With harmonic transition-state theory on rev-vdW-DF2, we obtain for SiH4* → SiH3* + H* over Si-terminated tetragonal WSi2(112) in the presence of 4.8 CH3 per nm² (surface cell area 1.24 nm²) (remark: this method missed its lab check on clean surfaces' barriers; the saddle is mainly another motion than the bond's breaking) a log₁₀ of the forward rate constant k_f (s⁻¹) at 200 °C of 2.6, a log₁₀ of the forward rate constant k_f (s⁻¹) at 300 °C of 3.9, a log₁₀ of the forward rate constant k_f (s⁻¹) at 400 °C of 4.9, a log10 of the site-normalized backward rate constant in s⁻¹ at unit coverages, 300 °C of 3.7 and a log₁₀ of the reaction probability per gas-surface collision at 300 °C, without blocking by the layer of -8.7.

Calculations on the reaction HfHCp(NH)Cl* → HfCp(NH)Cl* + H* on Hf/N-terminated HfN(100) with harmonic transition-state theory on optB88-vdW//rev-vdW-DF2 (remark: the same calculation in rev-vdW-DF2 missed its lab check on barriers) yield a log₁₀ of the forward rate constant k_f (s⁻¹) at 200 °C of 5.9, a log₁₀ of the forward rate constant k_f (s⁻¹) at 300 °C of 7.2, a log₁₀ of the forward rate constant k_f (s⁻¹) at 400 °C of 8.0 and a log10 of the site-normalized backward rate constant in s⁻¹ at unit coverages, 300 °C of 10.4.

Calculations on (CH3)3CN ligand loss, Mo((CH3)3CN)2(N(CH3)2)2(ads) → Mo((CH3)3CN)(N(CH3)2)2(ads) + (CH3)3CN(ads), on Mo(321) with 16.2 B atoms/nm² preadsorbed (surface cell area 1.67 nm²) with harmonic transition-state theory on rev-vdW-DF2 (remark: this method missed its lab check on clean surfaces' barriers; an adsorbed state may be short-lived; the barrier may be far too high, as the path may not begin at the reactant's lowest pose; the surface itself rearranges; only an estimate, as no saddle converged; may be too fast, as any rise to the separated fragments isn't counted) yield a log₁₀ of the forward rate constant k_f (s⁻¹) at 200 °C of 4.3, a log₁₀ of the forward rate constant k_f (s⁻¹) at 300 °C of 5.7 and a log₁₀ of the forward rate constant k_f (s⁻¹) at 400 °C of 6.7.

With harmonic transition-state theory on rev-vdW-DF2, we obtain for the reaction Rh(CO)* → Rh* + CO* on Si-terminated MnP-type RhSi(011) (axes b < a < c) precovered with 15.2 Si per nm² (surface cell area 1.58 nm²) (remark: this method missed its lab check on clean surfaces' barriers; the surface itself rearranges) a log₁₀ of the forward rate constant k_f (s⁻¹) at 200 °C of 0.7, a log₁₀ of the forward rate constant k_f (s⁻¹) at 300 °C of 2.7 and a log₁₀ of the forward rate constant k_f (s⁻¹) at 400 °C of 4.1.

With harmonic transition-state theory on RPBE//rev-vdW-DF2, we obtain for the reaction H2* + Cl* → HCl* + H* on Si-terminated IrSi(011) (axes b < a < c) precovered with 8.9 Cl per nm² (surface cell area 1.57 nm²) a base-10 logarithm of the per-site forward rate constant in s⁻¹ at 200 °C and unit coverages of 5.7, a base-10 logarithm of the per-site forward rate constant in s⁻¹ at 300 °C and unit coverages of 7.0, a base-10 logarithm of the per-site forward rate constant in s⁻¹ at 400 °C and unit coverages of 7.8 and a log10 of the site-normalized backward rate constant in s⁻¹ at unit coverages, 300 °C of -3.3.

Calculations on the decomposition of surface-bound CH4 to surface-bound CH3 and H on Al-terminated Al3Ti(110) bearing a CH3 precoverage of 8.6 per nm² (surface cell area 1.4 nm²) with harmonic transition-state theory on RPBE//rev-vdW-DF2 (remark: the surface itself rearranges; the layer rearranges into a lower form than its reference; an adsorbed state may be short-lived; the layer has a lower arrangement that the search missed; counts from the reactant's rearranged layer; the top may be too high, as its layer is in a higher form than the reactant's; the layer is metastable) yield a log₁₀ of the forward rate constant k_f (s⁻¹) at 200 °C of -26.5, a log₁₀ of the forward rate constant k_f (s⁻¹) at 300 °C of -20.2 and a log₁₀ of the forward rate constant k_f (s⁻¹) at 400 °C of -15.7.

With harmonic transition-state theory on optB88-vdW//rev-vdW-DF2, we obtain for the decomposition of adsorbed Si3H8 to adsorbed SiH3SiH2 and SiH3 over Co/Si-terminated CoSi(100) with 13.7 preadsorbed silicon atoms per square nanometer (surface cell area 1.17 nm²) (remark: the same calculation in rev-vdW-DF2 missed its lab check on clean surfaces' barriers) a log₁₀ of the forward rate constant k_f (s⁻¹) at 200 °C of 0.9, a log₁₀ of the forward rate constant k_f (s⁻¹) at 300 °C of 2.9, a log₁₀ of the forward rate constant k_f (s⁻¹) at 400 °C of 4.3, a log10 of the site-normalized backward rate constant in s⁻¹ at unit coverages, 300 °C of -7.9 and a log10 of the reactive sticking probability at 300 °C of -7.9.

Calculations on the reaction Rh(hfac)(CO)2* → Rh(hfac)(CO)* + CO* on Rh(111) precovered with 0.6 hfac per nm² (1.57 nm² cell, hfac: hexafluoroacetylacetonate) with harmonic transition-state theory on r2SCAN+rVV10//rev-vdW-DF2 (remark: the same calculation in rev-vdW-DF2 missed its lab check on clean surfaces' barriers; the slab's lower magnetic state isn't used; may be too fast, as any rise to the separated fragments isn't counted) yield a log₁₀ of the forward rate constant k_f (s⁻¹) at 200 °C of 7.9, a log₁₀ of the forward rate constant k_f (s⁻¹) at 300 °C of 8.9, a log₁₀ of the forward rate constant k_f (s⁻¹) at 400 °C of 9.6 and a log₁₀ of the reaction probability per gas-surface collision at 300 °C, without blocking by the layer of 0.0.

With harmonic transition-state theory on rev-vdW-DF2, we obtain for Si2Cl6* dissociation to SiCl2SiCl3* + Cl* on the Ni/Si termination of NiSi(111), EtCp-precovered at 1.9 nm⁻² (surface cell area 1.54 nm²) (remark: this method missed its lab check on clean surfaces' barriers; the barrier may be too low, as DFT didn't follow the whole path; may be too fast, as any rise to the separated fragments isn't counted) a log₁₀ of the forward rate constant k_f (s⁻¹) at 200 °C of 7.5, a log₁₀ of the forward rate constant k_f (s⁻¹) at 300 °C of 8.5, a log₁₀ of the forward rate constant k_f (s⁻¹) at 400 °C of 9.3 and a log₁₀ of the reaction probability per gas-surface collision at 300 °C, without blocking by the layer of -3.5.

With harmonic transition-state theory on RPBE//rev-vdW-DF2, we obtain for the reaction Mo(N(CH3)2)4* → Mo(CH3NCH2)(N(CH3)2)3* + H* on Si-terminated tetragonal MoSi2(112) precovered with 4.8 I per nm² (1.65 nm² cell) (remark: includes a transfer of charge that depends on the cell, and is probably overstated; the layer rearranges into a higher form than its reference, and a lower one may exist; may be too fast, as any rise to the separated fragments isn't counted) a log₁₀ of the forward rate constant k_f (s⁻¹) at 200 °C of -9.9, a log₁₀ of the forward rate constant k_f (s⁻¹) at 300 °C of -6.0 and a log₁₀ of the forward rate constant k_f (s⁻¹) at 400 °C of -3.2.

Calculations on the reaction NH3* + F* → NH2* + HF* on Si-terminated Mo5Si3(110) with harmonic transition-state theory on rev-vdW-DF2 (remark: this method missed its lab check on barriers; a lower minimum lies just before the saddle) yield a base-10 logarithm of the per-site forward rate constant in s⁻¹ at 200 °C and unit coverages of 1.1, a base-10 logarithm of the per-site forward rate constant in s⁻¹ at 300 °C and unit coverages of 2.9 and a base-10 logarithm of the per-site forward rate constant in s⁻¹ at 400 °C and unit coverages of 4.3.

Calculations on the reaction NiCp(NO)* → Ni(cyclo[CCHCHCHCH])(NO)* + H* on Ni-terminated δ-Ni2Si(100) (axes b < a < c) precovered with 2.9 N(CH3)2 per nm² (1.05 nm² cell) with harmonic transition-state theory on rev-vdW-DF2 (remark: this method missed its lab check on clean surfaces' barriers; the layer rearranges into a higher form than its reference, and a lower one may exist; an adsorbate's ring lies on the surface, and has nearly left its metal; the surface itself rearranges; may be too fast, as any rise to the separated fragments isn't counted) yield a log₁₀ of the forward rate constant k_f (s⁻¹) at 200 °C of 3.9, a log₁₀ of the forward rate constant k_f (s⁻¹) at 300 °C of 5.8 and a log₁₀ of the forward rate constant k_f (s⁻¹) at 400 °C of 7.1.